As₃Te₂Se (space group P3̄m1) by r2SCAN+D4 -> theoretical band gap E_g 0.00 eV
Y2ScN3 (space group P-3m1) by G0W0 with spin-orbit coupling -> theoretical band gap E_g 1.07 eV